| compound | space group | functional | E_mix (ref. BaScAuTe3 and BaScAuSe3, both P21/m) [meV/atom] |
|---|---|---|---|
| ordered BaScAuTe2.5Se0.5 | Pm | DFT-HSE06 | 5.043 |